First-principles data

## Be1 Se6 Zn5 (P3m1, no. 156)
r2SCAN results
remark: without LO-TO splitting
highest Γ-point phonon frequency: 518 cm^-1

## Ag1 Cu1 Ti4 Zr6 (I4/mmm, no. 139)
PBEsol results
formation energy from the elements: -0.01 eV per atom

## Pt8 Re1 (I4/mmm, no. 139)
optB86b-vdW+SOC results
density of states within about 0.2 eV of the Fermi energy: 1.174 states/eV per atom

## Hf1 Se1 (P-6m2, no. 187)
LDA results
formation energy from the elements: -1.34 eV per atom

## Ag1 B1 S2 (C2/c, no. 15), -3% (001) biaxial strain
ωB97X results
calculated smallest valence-to-conduction band gap at the same k-point: 7.604 eV

## Au4 Hf1 Sc1 (P4/mmm, no. 123)
r2SCAN results
resistivity ρ at 300 K: 17.4 μΩ·cm

## Ga2AlPSb2 (P3m1)
SCAN results
harmonic average of the effective mass of holes over crystal directions: 0.109 m_e

## Cd2 Mg1 S3 (I-4m2, no. 119), uniaxial strain ε = +1.5% along [001]
PBEsol results
remark: without LO-TO splitting
highest Γ-point phonon frequency: 350 cm^-1